Task: estimate the GGA-PBEsol result for GaAlN2 in P3m1, no. 156 (P3m1 order with 50% unlike pairs).
Answer: cell volume per atom 10.9 Å3/atom

Q: What does SevenNet-l3i5 (machine-learned potential) give for TiSi3C3Sn in P3m1, no. 156?
A: The cell volume per atom is 14.3 Å3/atom.

Task: estimate the GGA-PBEsol result for inverse Heusler Mn2CoGe in F-43m, no. 216 (+0.5% uniaxial strain along [001]) (remark: doubtful).
Answer: cell volume per atom 11.3 Å3/atom

Task: estimate the DFT-LDA result for SnCdO2 in Cm, no. 8.
Answer: cell volume per atom 17.8 Å3/atom